[DFT-PBEsol] Na2LaBiTe2S2 in No. 10 (remark: doubtful: the cell and its end members may not have kept one structure): excess enthalpy over a mechanical mixture of P2/m Na2LaBiTe4 and P2/m Na2LaBiS4 = 29.44 meV per atom
[hybrid DFT (HSE06)] Na2LaBiTe3S in No. 6 (remark: doubtful: it includes the strain energy of another functional's geometry): excess enthalpy over a mechanical mixture of P2/m Na2LaBiTe4 and P2/m Na2LaBiS4 = 2.905 meV per atom